DFT results

At the WC level, SnSiGe₂ (112̄0) in No. 160 (6.2 Å slab, dangling bonds saturated with H) shows a calculated band gap Eg of 1.4 eV.

According to PBE, a neutral arsenic antisite on the antimony site in GaAlAsSb in No. 156 (36-atom supercell, referenced to the pure elements) (remark: doubtful: it includes the strain energy of another functional's geometry) has a formation energy of -0.7 eV.

At the LDA level, a neutral P vacancy (site 3 of 3) in B6P5N in Cm (36-atom cell, from the pure elements) (remark: doubtful: it includes the strain energy of another functional's geometry) shows a formation energy of 5.2 eV.

According to PBEsol, Ca3NP in Pm-3m has a Poisson's ratio (Hill) of 0.173, an aggregate compressional wave velocity VP of 7.307 km/s, an isotropic aggregate VS of 4.593 km/s and a θD from elastic constants of 550.9 K.

At the PBEsol level, GeSi₃C₃Sn in No. 156 shows an a of 3.362 Å and a lattice constant c of 11.37 Å.

According to r2SCAN0, an atomically thin sheet of Sb₂Se₃ in No. 62 (1-layer-thick film) has a calculated band gap Eg of 2.1 eV. Experiment gives bulk Sb2Se3 (Pnma) a band gap of 1.15 eV.

At the LDA level, gallium incorporated on the aluminum sublattice in In₂AlSb₃ in No. 156 (1 out of 4) (remark: doubtful: it includes the strain energy of another functional's geometry) shows a substitutional energy of 0.1 eV.

According to LDA, GeTiO₄ (100) in No. 65 (9.6 Å thick film) (remark: doubtful: it includes the strain energy of another functional's geometry) has a surface energy σ of 1.0 J/m^2.

According to PET-MAD-S 1.6 (machine-learned potential), MgCdSi₂As₄ in No. 82 has a volume of 24 Å³/atom.

According to PBE, MoSiC₂ (112̄0) in No. 160 (6.2 Å thick film) has a near-Fermi-level density of states (DOS, window half-width ≈ 0.2 eV) of 0.345 states/eV per atom.

At the PBE level, Ti₃SeS₂ in No. 187 shows an a of 3.318 Å and a lattice constant c of 9.850 Å.

At the PBEsol level, arsenic incorporated on the germanium sublattice in GeSi₇ in No. 111 (-2.25% (001) epitaxial strain, dopant fraction 1/4) shows a substitutional energy of 0.2 eV.

At the WC level, MgCdSSe (112̄0) in No. 156 (16.7 Å thick film) shows a conduction band minimum below the vacuum level of 4.2 eV.

At the r2SCAN level, KI (110) in No. 221 (12.3 Å thick film) shows an ionization potential (IP) of 5.3 eV. As measured, KI (Fm-3m) has an ionisation energy of 7.19 eV (photoelectric threshold).

According to PBEsol, a (0001) film of TaGe2 (about 9 Å thick, with V for the outermost Ta) (remark: doubtful: the average over energy may be far from the value at the Fermi level itself, and can even change the other way) has a near-Fermi-level density of states (DOS, window half-width ≈ 0.2 eV) of 0.684 states/eV per atom.

At the PBEsol level, a neutral germanium antisite on the selenium site (next to 3 Ge and 3 Se) in GeSb₂Se₄ in No. 166 (calculated in a cell of 28 atoms) shows a near-Fermi-level density of states (DOS, window half-width ≈ 0.4 eV) of 0.381 states/eV per atom.

According to PBE, In₆AlGaP₈ in No. 1 has a hole effective mass (harmonic mean over directions) of 0.187 mₑ and a ΔE_mix vs. Cm In₃GaP₄ and Cm In₃AlP₄ of 0.230 meV atom⁻¹.

At the rev-vdW-DF2 level, a neutral molybdenum antisite on the selenium site (next to 1 Mo and 2 W) in W₃MoS₅Se₃ in No. 6 (calculated in a cell of 24 atoms) shows a mean outward displacement of first-shell atoms from the defect site of -0.077 Å and a greatest distance moved by any host atom of 0.104 Å.

At the PBE+D3(BJ)+U level, Li₄ZnCd₃As₄ in No. 215 shows an aggregate compressional wave velocity VP of 4.397 km/s, an isotropic aggregate VS of 2.563 km/s and a θD from elastic constants of 316.6 K.

At the r2SCAN level, a (110) surface slab of AlAs (≈14 Å thick, As → Sb substitution at the outermost As sites) shows a calculated band gap Eg of 0.5 eV.

According to LDA, InAlN₂ in No. 122 has a volume of 12 Å³/atom.

At the r2SCAN level, Cu₂MnSn (001) in No. 63 (8.6 Å thick film) shows a net magnetization of 1.0 μ_B/atom.

According to PET-OMAD-S+D3(BJ) (machine-learned potential), Sn₂GeSe₆ in No. 148 (remark: without LO-TO splitting) has an ω_max(Γ) of 246 cm-1.

At the PBEsol level, K₂Sn₂CTe (112̄0) in No. 156 (5.7 Å thick film) shows a surface energy σ of 0.1 J/m^2.

According to PBEsol, LaGa₆ in No. 125 has a volume of 20 Å³/atom.

At the PBE level, KSb (010) in No. 14 (10.6 Å thick film) shows an ionization potential (IP) of 3.1 eV.

According to TPSS, Ti2Rh in I4/mcm has a near-Fermi-level density of states (DOS, window half-width ≈ 0.4 eV) of 1.462 states/eV per atom.

According to LDA, an atomically thin sheet of SiMoN₂H₄ in No. 38 (1-layer-thick film) has a calculated minimum direct band gap of 1.868 eV.

According to PET-OMat-S (machine-learned potential), Nb₅Te₂S₂ in No. 12 has a volume of 19 Å³/atom.

At the HSE06 level, a neutral Al vacancy in InAlSb2 in R3m (28-atom cell) (remark: doubtful) shows a net spin magnetisation per cell of 1 μ_B.

According to r2SCAN, a neutral Ti vacancy (site 1 of 2) in HfTi3N4 in R-3m (32-atom cell, from the pure elements) has a formation energy of 3.0 eV.

At the PBE level, Cs₂LiSbBr₆ in No. 38 shows a ΔEf of -1.4 eV/atom.